Al3 Cu1 Ge2 Sc2 Y1 (Amm2, #38)
functional: DFT-r2SCAN
V<sub>zz</sub> at the Y nucleus: 1.74 ×10²¹ V/m²
electric field gradient asymmetry η at the yttrium nucleus: 0.35
V<sub>zz</sub> at the Sc nucleus: 0.61 ×10²¹ V/m²
electric field gradient asymmetry η at the scandium nucleus: 0.07
magnitude of e²qQ/h at the Sc site: 3.26 MHz
highest ν<sub>NQR</sub>(Sc): 0.698 MHz